Calculated properties

We ran r2SCAN on monoclinic BaZnTi2O6 [No. 15] and found that its average electron effective mass is 4.50 m_0.

When rhombohedral GaGeSe [No. 166] is calculated with r2SCAN+rVV10, the average electron effective mass is 0.11 m_0.

We ran r2SCAN on monoclinic Mg5CrS6 [No. 12] and found that its average electron effective mass is 5.60 m_0.

When LiCeCuP2 [P3m1] is calculated with r2SCAN, the average electron effective mass is 15.00 m_0.

When Rb2NiS2 [Immm] is calculated with r2SCAN+rVV10, the average electron effective mass is 1.20 m_0.

We ran r2SCAN on orthorhombic La(SeO3)Cl [No. 62] and found that its average electron effective mass is 5.60 m_0.

When tetragonal ordered Ga0.5Al0.5Sb [No. 115] is calculated with r2SCAN+rVV10, the average electron effective mass is 0.14 m_0.

We ran r2SCAN+rVV10 on monoclinic AgCdCl3 [No. 12] and found that its average electron effective mass is 0.34 m_0.